DFT results

- otherwise uncovered (110) surface of GaSb, reaction C2H5* → H* + C2H4(g) (β-hydride elimination; the group's β H atom goes to a surface Sb atom that is three or more bonds from its site) at two bonded surface atoms (Ga-C2H5 and bare Sb), 1.58 nm² surface cell: r²SCAN+rVV10 length of the newly formed H-Sb bond in the product 1.70 angstrom